Simulation summary

DD-r2SCANH predicts that Se substituting for S in GeS2 (P42/nmc) (1 in 16) has a calculated widest gap near the Fermi level of 2.372 eV and a calculated gap between filled and empty levels of 2.372 eV. Experimentally, undoped GeS2 (amorphous, glass) has an optical gap of 3.2 eV (approximate).